- Si-I, N–N defect pair (N_i–N_Si), charge 0, C2 symmetry, local vibrational mode: the 3rd highest of 4, shared by the defect's N and N: RPBE at r2SCAN's lattice ω_harm (64-site cell, 1 k-point) 706 cm^-1
- (101) surface of α-cristobalite SiO2 with 4.9 Q³ silanols/nm², band of the antisymmetric N-C stretch of CH3 bonded to N (mixed with the rock of CH3 bonded to N; skeletal bend at Si bonded to C, two N and O; the lower in wavenumber of 2 such; one mode per cell) at the reacting site after the step O-H* + SiMe2(NMe2)2 → O-SiMe(NMe2)2* + CH4, 1.6 nm² cell: r2SCAN+rVV10 (remark: such values missed their lab check in r2SCAN+rVV10; the product may have lower forms) harmonic normal-mode frequency 1158 cm^-1